Q: What does PBE0-D3(BJ)//ωB97X-D3(BJ) give for e + Nb(NH2)3 → NH2 + Nb(NH2)2+ + 2e (dissociative ionization, gas phase) (remark: not checked against measurements)?
A: The thermochemical threshold at 0 K is 10.13 eV.

Q: What does ωB97M-V/SMD//B3LYP-D4 give for the aqueous oxidation of the Si-Si bond of SiH2-SiH2 in the ring SiH2(SiH2)5 (a cluster model of amorphous silicon) by HO2⁻ (3 further explicit waters, etchant at 1 mol/L, multistep oxidation) (remark: this method missed its lab check)?
A: The largest free energy barrier at 25 °C measured from the reactants or any preceding minimum is 48.1 kJ/mol, the log10 of the Eyring rate constant per bond (s⁻¹) at 25 °C and 1 M etchant is 4.4 and the log10 of the bimolecular Eyring rate constant per bond (L mol⁻¹ s⁻¹, 25 °C, dilute limit) is 4.4.

Q: What does r2SCAN+rVV10 give for O-doped wurtzite AlN with O on 6.25% of anion sites and charge-compensating vacancies on 2.08% of cation sites ((0001) film at +3% biaxial strain, Al47N45O3 cell)?
A: The mean atomic charge of Al from Bader analysis is 2.50 e, the mean atomic charge of N from Bader analysis is -2.49 e and the mean atomic charge of O from Bader analysis is -1.76 e.

Task: estimate the harmonic transition-state theory on r2SCAN+rVV10//rev-vdW-DF2 result for the dissociation of adsorbed RhHCl2 into adsorbed RhCl2 and H on Rh(111) (remark: the same calculation in rev-vdW-DF2 missed its lab check on barriers; the slab's lower magnetic state isn't used).
Answer: base-10 logarithm of the forward reaction rate constant in s⁻¹ at 200 °C 12.9, base-10 logarithm of the forward reaction rate constant in s⁻¹ at 300 °C 13.0, base-10 logarithm of the forward reaction rate constant in s⁻¹ at 400 °C 13.0 and log10 of the reverse rate constant in s⁻¹ at 300 °C, per site at unit coverages 12.0

Q: What does PBE0-D3(BJ) on r2SCAN+rVV10 geometries give for the reaction P-O + H2 → P-H + H-O of one molecule with one P-O bond in Si32P4O74 model of phosphosilicate glass with one phosphorus atom per eight silicon atoms (at one 1.55 Å bond picked for a low transition state, with the attacked P bonded to 4 O, and the leaving O to 1 P and 1 Si at an angle of 147° to the bond) (remark: barely checked against measurements; the glass is a bond-switching model; probably about 0.2 eV too low, to judge by coupled cluster on molecules; the highest of 2 saddles; the H passes by way of another atom; a higher saddle may lie on the way)?
A: The reaction barrier measured from the free molecule and the empty glass is 2.03 eV and the barrier to reaction from the molecule's energetically most favourable state beside the bond is 2.06 eV.

Task: estimate the r2SCAN+rVV10 result for the etch step CH2F2(g) → CH2F (on 1 O and 1 Ti) + F (on 1 Ti) (CH2F2 breaking its C-F bond) on bare anatase TiO2(101) (1.16 nm² cell).
Answer: theoretical Eg of the thin slab before reaction, surface states included 2.89 eV, theoretical thin-slab bandgap (transition state, surface states included) 2.88 eV and theoretical electronic gap of the thin slab model with surface-bound products, counting surface states 2.88 eV

Task: estimate the LDA result for Sc-doped rocksalt AlN with 16.7% of the cation sites substituted (stress-free, one quasi-random Al40Sc8N48 cell) (remark: the same calculation in r2SCAN+rVV10 missed its lab check).
Answer: energy relative to the wurtzite phase 99.6 meV per formula unit

Q: What does r²SCAN give for the coherent twin boundary on (111) in ZnS (F-43m, No. 216) (a rotation twin, with 10×10²⁰ free holes per cm³)?
A: The dilatation normal to the fault plane is 0.012 Å.